Calculated properties

Cd3ZnS4 (#31) by RPBE => RPBE adsorption energy of H 0.99 eV, DFT-RPBE H2O adsorption energy -0.42 eV, RPBE adsorption energy difference ΔE_H − ΔE_H2O 1.41 eV
(100)-oriented Pt6Si5 surface (#11) by RPBE => RPBE adsorption energy of H -0.725 eV, DFT-RPBE CO adsorption energy -1.15 eV, RPBE adsorption energy difference ΔE_H − ΔE_CO 0.43 eV
(101)-oriented Ir3Ge surface (#140) by RPBE => RPBE adsorption energy of H -0.42 eV, DFT-RPBE OH adsorption energy 0.38 eV, RPBE adsorption energy difference ΔE_H − ΔE_OH -0.80 eV
(130)-oriented Ti3InO surface (#63) by RPBE => RPBE adsorption energy of H -0.80 eV, DFT-RPBE OH adsorption energy -1.683 eV, RPBE adsorption energy difference ΔE_H − ΔE_OH 0.88 eV
(110)-oriented MoPt2 surface (#71) by RPBE => RPBE adsorption energy of H -0.36 eV, DFT-RPBE CH3 adsorption energy 0.72 eV, RPBE adsorption energy difference ΔE_H − ΔE_CH3 -1.08 eV
(100)-oriented CaMg4Pd2 surface (#136) by RPBE => RPBE adsorption energy of H -0.35 eV, DFT-RPBE CO adsorption energy -0.719 eV, RPBE adsorption energy difference ΔE_H − ΔE_CO 0.37 eV
permingeatite (Cu3SbSe4), (102) slab by RPBE => RPBE adsorption energy of H -0.17 eV, DFT-RPBE OOH adsorption energy 4.127 eV, RPBE adsorption energy difference ΔE_H − ΔE_OOH -4.30 eV
(111)-oriented ScNi4Au surface (#216) by RPBE => RPBE adsorption energy of H -0.62 eV, RPBE adsorption energy of O -0.42 eV, difference in energy of adsorption (H minus O) at the GGA-RPBE level -0.20 eV